First-principles data

crystal & symmetry & system & theory & remark & result \\
\hline
PdPt$_3$Ge$_8$ & Pm$\bar{3}$m, cubic & at the lattice parameters of PdPt$_3$Sn$_8$ & r2SCAN & doubtful & n(589 nm) 1.872; n(193 nm) 1.141 \\
Co$_3$Pt$_2$ & P$\bar{3}$m1, trigonal & at the lattice parameters of Co$_3$Ni$_2$ & PBEsol & - & ⟨d$_{NN}$⟩ 2.340 Å; ⟨d⟩ from the Pt site to its 12 NNs 2.558 Å \\